Calculated properties

Compound  Space group  System  Method  Remark  Result  experimental value
GaAl2P2Sb  I-4m2  +3% biaxial strain in the (001) plane, other dimensions held  DD-r²SCANH  -  computed energy band gap 1.76 eV  -
Cs$_{2}$LiNaSeTe  I2$_{1}$2$_{1}$2$_{1}$, orthorhombic  -  r2SCAN meta-GGA  -  density 3.954 g/cc; average nearest-neighbor distance 3.178 Å; cell parameter a 7.144 Å; lattice constant b 7.187 Å; length of lattice vector c 16.43 Å; mean bond length at the Te site for 4-fold coordination 3.048 Å  -
VFeCoGe  F-43m  on the lattice of VFeCoSi  SevenNet-l3i5 (machine-learned potential)  without LO-TO splitting  ω$_{max}$(Γ) 228 cm-1  -
Si$_{3}$Sn  R-3m, rhombohedral  +1.5% biaxial strain in the (0001) plane  HSE12s  -  cell volume per atom 24.0 Å^3/atom  -
Re$_{3}$S$_{6}$Te$_{2}$Ti  P3m1, trigonal  -  BEEF-vdW  -  net magnetization 0.00 μB per atom  -
Ga3AlPAs3  Amm2  +0.75% biaxial strain in the (001) plane  PET-OMAD-S+D3(BJ) (machine-learned potential)  without LO-TO splitting  ω$_{max}$(Γ) 376 cm-1  -
Ba$_{3}$CaSi$_{8}$  R32, rhombohedral  -  HSE06 hybrid DFT  doubtful: the gap is so narrow that the bands may be inverted  directional harmonic mean hole mass ⟨1/m$_{h}$*⟩⁻¹ 0.303 mₑ  -
B2 CoFe  -  -  DFT (PBEsol)  -  density of states N(E) averaged over approximately E$_{F}$ ± 0.2 eV 0.825 states/eV per atom; average Fermi velocity 3.618 10⁵ m/s; spin polarization near E$_{F}$ -62.20 %; largest atomic spin magnetic moment 2.715 μ_B  ordered moment = 3 μB (B2, for Fe, ordered alloy, approximate value, polarised neutron diffraction)